{"compound": "β-Si3N4", "system": "As_N center, charge -1, spin 1/2, on the N site with 3 Si at a mean 1.74 Å, about C1 symmetry, nucleus: As with 3 Si at 2.15 to 2.25 Å, part of the defect, 2.25 Å from the atom with the most spin", "method": "PBEsol on HSE06 geometries", "remark": "this charge is never the stable one", "⁷⁵As NQCC [MHz]": 42.8, "local spin population from Voronoi analysis [electrons]": 0.006}
{"compound": "SiCl2CH3(ads) → SiClCH3(ads) + Cl(ads) on Si-terminated tetragonal MoSi2(112)", "method": "optB88-vdW//rev-vdW-DF2", "remark": "the same calculation in rev-vdW-DF2 missed its lab check; no saddle, as the path falls straight to the products", "energy barrier of the proposed pathway from the adsorbed reactant [eV]": 0.48}
{"compound": "methylated amorphous SiO2 with 2.8 × 10¹⁴ Si-CH3/cm² and 1.4 × 10¹⁴ OH/cm² (SiOCH model)", "system": "bis(2,4-dimethylpentadienyl)ruthenium adsorbed on a full inhibitor layer of acetic acid (bound by AcOH + OH* → C2H3O2* + H2O; 0.7 per nm²), 1.45 nm² cell, gas at 10 Pa", "method": "transition-state theory on ωB97M-V//r2SCAN+rVV10", "remark": "not checked against measurements; one patch of a glass that a learned potential made; the slab may have a lower form; with estimated vibrations", "lg θ_eq for molecular adsorption at 250 °C, with no reactions considered": -9.0}
{"compound": "bare W(110) surface", "system": "reaction HfCp(NMe2)3 → C11H22HfN3* + H* (by C-H scission; HfCp(NMe2)3 = (cyclopentadienyl)tris(dimethylamido)hafnium) at a full inhibitor layer of iodoethane (bound by EtI → C2H4* + I* + ½ H2; 2.7 per nm²), 1.48 nm² cell", "method": "rev-vdW-DF2//r2SCAN+rVV10", "remark": "not checked against measurements; a product has no bond to the surface, and might desorb; the inhibitors move aside, over an unknown barrier", "adsorbed-product state energy with respect to the isolated reactants [eV]": -0.20}
{"compound": "the (21-32) twin boundary in hcp Ru", "method": "r²SCAN", "remark": "not checked against measurements", "ideal work of separation [J/m²]": 4.93}
{"compound": "B2 GaRh", "space_group": "Pm-3m, No. 221", "system": "r2SCAN structure", "method": "LAK + Boltzmann transport with a constant relaxation time", "remark": "the same calculation in r2SCAN missed its lab check on Hall coefficients for a constant mean free path; the mean Hall coefficient's sign depends on the scattering that is assumed", "ordinary Hall coefficient R_0 in the weak-field limit at 295 K (negative for electron-like carriers) [×10⁻¹⁰ m³/C]": 1.10}
{"compound": "non-crystalline Al2O3 layer over a non-crystalline In3GaZn2O8 underlayer", "system": "added N atom (bonded to 1 O at 1.54 Å and 3 Al at 1.87 to 2.01 Å; 5.2 Å into the amorphous Al2O3 from the interface) at an O vacancy with added N (charge +1; 5.2 Å into the amorphous Al2O3 from the interface) in a stack", "method": "HSE06 ΔSCF", "remark": "atoms' shifts narrowly missed their lab check; one small model of the interface; includes a wider rearrangement of the stack", "XPS binding energy of N 1s from the valence-band edge of amorphous In3GaZn2O8, with single-line calibration to experiment [eV]": 396.70}
{"compound": "substitutional chlorine impurity (Cl_O) in an amorphous oxide of In and Ga in the atomic ratio 1:1", "system": "at an O site originally bonded to Ga at 1.84 Å, Ga at 1.84 Å, In at 2.18 Å, Fermi level at the conduction band minimum, against ½Cl2 and ½O2", "method": "r²SCAN", "remark": "a learned potential made the glass; not checked against measurements; one site in one model", "ΔE_f (charge +1) [eV]": 1.95}
{"compound": "pristine Mo(110)", "system": "surface Mo atom (bonded to 10 Mo, and to O of the adsorbate; 0.4 Å above the adsorbate-free surface's top heavy atom) beside intact adsorbed MoO2Cl2, coverage 0.89 per nm²", "method": "RPBE ΔSCF on r2SCAN+rVV10 geometries", "remark": "its lab check passed, but had no case like this; partly dissociated, with a bond stretched by over 18%; at best metastable, as a reacted form is lower", "Mo 3d5/2 BE (vs. E_F, one-point calibration to experiment) [eV]": 228.24, "Mo 3d5/2 core-level shift with respect to the substrate line [eV]": 0.34}
{"compound": "single Co atom on freestanding 1H-WS2 monolayer with two adjacent S column vacancies (four S atoms missing)", "method": "RPBE on r2SCAN+rVV10 geometries", "remark": "the same calculation in r2SCAN+rVV10 missed its lab check", "maximum binding energy over all sites, relative to the free atom (positive = bound) [eV]": 3.02, "saddle-point energy for passing through, measured from the free-atom limit [eV]": -1.16, "relative energy of the deepest site (zero: adatom on pristine sheet) [eV]": -1.31, "ΔE_TS for passing through the sheet (ref. adatom on pristine sheet) [eV]": 0.55}
{"compound": "O vacancy in a stack of orthorhombic Hf0.5Zr0.5O2 between W(001) electrodes with 6.0 more O per nm²", "system": "2.1 Å from the electrode's outer plane at interface 1, at a site bonded to 1 W + 2 Zr, 7.5×10¹³ per cm²", "method": "LAK", "remark": "one site in one model; only its sign was checked against measurements", "change in n-type Schottky barrier height, ΔSBH_n (positive with rising EWF) [eV]": -0.19}
{"compound": "Si(100)-(2×1) surface with every surface dimer terminated by one F per atom", "system": "etch step (*Ge)2SiF2 + HF(g) → (*Ge)SiF3 + *GeH (HF breaking the Si-Ge back bond; once the site has reacted with 1 F2; Ge in place of two of the site's Si neighbours), 1.18 nm² cell", "method": "RPBE//r2SCAN+rVV10", "remark": "r2SCAN+rVV10 missed its lab check on barriers", "barrier height measured from the adsorbed state [eV]": 1.30, "TS energy relative to separated reactants [eV]": 1.37, "activation energy of the reverse reaction [eV]": 1.97, "highest overall barrier between any state and a later state on the energy profile [eV]": 1.37}
{"compound": "V_O in an amorphous-Al2O3 stack between TiN(001) electrodes", "system": "2.2 Å from the electrode's outer plane at interface 1, at a site bonded to 3 Al + 1 Ti, 8.6×10¹³ per cm²", "method": "r²SCAN", "remark": "one site in one model; includes a wider rearrangement of the stack; only its sign was checked against measurements", "change in n-type Schottky barrier height, ΔSBH_n (positive with rising EWF) [eV]": 0.05}
{"compound": "Sb in place of one Al atom in the top plane of the Al/Sc-terminated Al3Sc(111) surface", "method": "r2SCAN+rVV10 on rescaled rev-vdW-DF2 geometries", "remark": "the same calculation in rev-vdW-DF2 missed its lab check on pure metals", "formation energy of substitutional Sb at the Al site relative to SbH3(g) − 3/2 H2(g) and Al(s) [eV]": -2.41, "solute segregation energy (zero at the corresponding site 4.9 Å deep, negative where this site is more stable) [eV]": -1.50}
{"compound": "wurtzite Al0.67Sc0.33N(0001) capacitor with short-circuited Mo(110) electrodes", "system": "8 cation planes thick, ordered alloy with zigzag chains of the rarer cation, bcc Mo strained to fit the film, abrupt single-domain model, with 1 N added for each outermost cation at its top interface, polarized away from the top interface", "method": "HSE06 band edges on the r2SCAN+rVV10 line-up", "remark": "this method missed its lab check; an electrode reconstructed", "electron injection barrier at the electrode from which the polarization points away [eV]": 2.47, "n-type SBH (polarization into the interface) [eV]": 1.65, "p-type Schottky barrier with polarisation pointing away from the interface [eV]": 1.60, "hole barrier height for polarization directed toward the interface [eV]": 2.41}
{"compound": "conversion of adsorbed Al(CH3)2Cl and adsorbed TaF5 into adsorbed Al(CH3)2ClF and adsorbed TaF4 on Al-terminated Al3Ta(110)", "method": "optB88-vdW//rev-vdW-DF2", "remark": "the same calculation in rev-vdW-DF2 missed its lab check; further bonds break past the saddle", "activation barrier with respect to the separately adsorbed reactants [eV]": 0.27}
{"compound": "amorphous InGaZnO4 (cooled at 3 K/ps)", "system": "In atom (with a share of the trapped electrons; neighbours O at 2.08, 2.22 and 2.28 Å; nearest metal Zn at 2.75 Å; 3.24 Å from the defect) at interstitial H (charge -1; as a hydroxyl; nearest metals Zn at 2.5 Å, Zn at 2.6 Å, Ga at 2.7 Å, Zn at 2.8 Å and Ga at 3.2 Å)", "method": "r²SCAN", "remark": "such values missed their lab check, which had only other elements; a learned potential made the glass; metals trap two of the electrons, and in HSE06 such forms are almost never as stable as charge +1; includes a lasting rearrangement of the glass", "C_Q (e²qQ/h) of ¹¹⁵In [MHz]": -440, "EFG asymmetry parameter η": 0.70}
{"compound": "rhombohedral YOF", "space_group": "R-3m, No. 166", "system": "In_Y center", "method": "r²SCAN", "remark": "this charge state isn't settled", "indium Bader net charge at a total defect charge of +3 [e]": 2.10, "indium Bader net charge at a total defect charge of +2 [e]": 2.10}
{"compound": "amorphous 3:1:1 indium-gallium-zinc oxide", "system": "O atom (bonded to 3 In and 1 Ga; 3.31 Å from the defect) at interstitial H (charge -1; as a hydroxyl; nearest metals In at 2.7 Å, In at 2.7 Å, In at 2.9 Å, In at 3.0 Å and Ga at 3.0 Å)", "method": "r²SCAN", "remark": "such values missed their lab check; a learned potential made the glass; metals trap two of the electrons, and in HSE06 such forms are almost never as stable as charge +1", "oxygen-17 quadrupolar coupling C_Q [MHz]": -1.40, "EFG asymmetry parameter η": 0.62}
{"compound": "In2O3 (bixbyite), (111) surface, no adsorbates", "system": "etch step HBr(g) → Br (on 3 In) + H (on 1 O) (HBr splitting its H-Br bond, starting over In and O), 1.78 nm² cell", "method": "ωB97M-V//r2SCAN+rVV10", "remark": "not checked against measurements", "reaction energy referenced to the separated reactants [eV]": -3.11}
{"compound": "polar orthorhombic (Pca21) ZrO2 with Al on 12.5% of the cation sites and F on 6.25% of the anion sites", "system": "stress-free, one quasi-random Zr28Al4O60F4 cell", "method": "r2SCAN+rVV10", "remark": "the polar phase is strongly distorted; a more distorted form of the stress-free polar phase is lower; linear only in small fields", "mean static k value at fixed strain": 31.4, "κ along the long axis a (static, fixed strain)": 18.8, "static dielectric constant along b at fixed strain": 29.7, "static relative permittivity ε_r along the polar c-axis at constant strain": 45.6}
{"compound": "Ga5Mg2", "space_group": "I4/mmm, No. 139", "system": "r2SCAN structure", "method": "r2SCAN + spin-orbit coupling", "Fermi velocity averaged over the Fermi surface [×10⁵ m/s]": 9.54}
{"compound": "sapphire (Al2O3)", "system": "Se_O center, net spin 1 μB at charge +5 and 0 μB at charge +4", "method": "HISS", "remark": "it has rearranged away from the named sites; an unsure charge correction", "mass-weighted displacement ΔQ between charge states +5 and +4 [amu^½ Å]": 2.70, "max. atomic displacement, +5/+4 [Å]": 0.25}
{"compound": "sinoite (Si2N2O)", "system": "B_Si center, charge +1, spin 1, about C1 symmetry, nucleus: Si with 1 O at 1.60 Å and 3 N at 1.70 to 1.82 Å, 1.82 Å from the atom with the most spin", "method": "DD-PBE0 on HSE06 geometries", "local spin population from Voronoi analysis [electrons]": -0.004}
{"compound": "SiMe3Cl adsorbed on bare Si0.5Ge0.5(100), with buckled dimers (p(2×2))", "system": "coverage 0.82 per nm², intact", "method": "rev-vdW-DF2//r2SCAN+rVV10", "remark": "the same calculation in r2SCAN+rVV10 missed its lab check; one random arrangement of the alloy; at best metastable, as a reacted form is lower in r2SCAN+rVV10", "ΔE_ads (negative means binding) [eV]": -0.59}
{"compound": "cleavage of surface-bound NH into adsorbed H and N atoms on the Al-terminated (110) facet of γ-TiAl", "method": "harmonic transition-state theory on optB88-vdW//rev-vdW-DF2", "remark": "the same calculation in rev-vdW-DF2 missed its lab check on barriers", "log10 of the forward rate constant in s⁻¹ at 200 °C": 4.5, "log10 of the forward rate constant in s⁻¹ at 300 °C": 6.0, "log10 of the forward rate constant in s⁻¹ at 400 °C": 7.1, "log10 k_b (s⁻¹ per site, unit coverages) at 300 °C": -1.4}
{"compound": "4H-SiC", "system": "Ti_Si center, 4H polytype, quasi-cubic (k) Si site, neutral, 1e20 defects/cm³", "method": "r2SCAN + T-matrix and Boltzmann transport", "remark": "this method missed its lab check", "mean defect-induced phonon scattering rate at 2 THz [ns⁻¹]": 0.20, "mean defect-induced phonon scattering rate at 3 THz [ns⁻¹]": 1.2, "mean defect-induced phonon scattering rate at 4 THz [ns⁻¹]": 5.1, "mean defect-induced phonon scattering rate at 6 THz [ns⁻¹]": 130, "mean defect-induced phonon scattering rate at 8 THz [ns⁻¹]": 120, "mean defect-induced phonon scattering rate at 12 THz [ns⁻¹]": 55}
{"compound": "Sb–Cs pair (neutral atoms, isolated)", "system": "lowest electronic state found, classical scattering by the repulsive part of the potential, by centre-of-mass energy", "method": "scalar-relativistic MP2", "remark": "not checked against measurements", "diffusion cross-section Q⁽¹⁾ at E = 100 eV [Å²]": 6.29, "diffusion cross-section Q⁽¹⁾ at E = 300 eV [Å²]": 3.91, "diffusion cross-section Q⁽¹⁾ at E = 1000 eV [Å²]": 2.17, "diffusion cross-section Q⁽¹⁾ at E = 3000 eV [Å²]": 1.15}
{"compound": "gaseous RuCl2(OH)⁺", "system": "triplet, cation of: dichloro(hydroxo)ruthenium", "method": "ωB97X-D3(BJ)", "r(Ru-Cl) (center to ligand) [Å]": 2.101, "R_Ru–O [Å]": 1.762, "∠Cl–Ru–Cl [°]": 113, "Cl–Ru–O interatomic angle [°]": 120}
{"compound": "reaction Ti(CH3CH(CH3)O)2* → Ti(CH3CH(CH3)O)* + CH3CH(CH3)O* on Si-terminated C54-TiSi2(111)", "method": "rev-vdW-DF2", "Ti–O distance in the transition state, breaking bond [Å]": 2.62, "TS imaginary mode frequency with a frozen slab (absolute value) [1/cm]": 47, "net Bader charge of the adsorbate at the transition state [e]": 0.10, "ZPE correction to E_a,fwd [eV]": -0.02}
{"compound": "amorphous In-Ga mixed oxide with a molar In-to-Ga ratio of 2:1", "system": "O atom (bonded to 3 In and 1 Ga; 3.83 Å from the defect) at interstitial H (charge -1; as H on metal; nearest metals Ga at 1.8 Å, In at 1.8 Å, In at 2.9 Å, Ga at 3.0 Å and Ga at 3.3 Å)", "method": "HSE06 on r2SCAN geometries", "remark": "such values missed their lab check; a learned potential made the glass; usually not the lowest form at this charge", "oxygen-17 quadrupolar coupling C_Q [MHz]": -1.63}
{"compound": "otherwise clean silicon (001) surface with 2×1 periodicity and a single antimony atom immediately below the reaction site", "system": "reaction H* + H* → H2(g) (recombinative desorption) at the two atoms of one dimer (Si-H and Si-H), 2.36 nm² cell", "method": "r2SCAN+rVV10", "remark": "not checked against measurements", "E_rxn to fully separated products [eV]": 2.13, "surface reaction energy excluding product desorption [eV]": 2.07, "energy of desorption of the gaseous product [eV]": 0.06}